Simulation summary

Q: What does ωB97X-D3(BJ) give for gaseous SiCl(OMe)3 (name: chlorotrimethoxysilane)?
A: The Si Hirshfeld charge is 0.51 e, the Cl Hirshfeld charge is -0.15 e and the Hirshfeld charge summed over the atoms of a single methoxo ligand is -0.12 e.